Simulation summary

intermediate of the gas-phase ligand exchange Ni(acac)2 + Al(CH3)2Cl → Ni(acac)Cl + Al(acac)(CH3)2, triplet, with both the old and the new bonds; acac: acetylacetonate by ωB97X-D3(BJ) → Ni–O distance (bond broken in the reaction) 2.00 Å, Mayer bond order (MBO) of the Ni–O bond cleaved during the reaction 0.69, Al–Cl distance (bond broken in the reaction) 2.24 Å, Mayer bond order (MBO) of the Al–Cl bond cleaved during the reaction 0.75, Ni-Cl bond distance (bond that forms during the reaction) 2.42 Å, Mayer bond order (MBO) of the Ni–Cl bond created during the reaction 0.44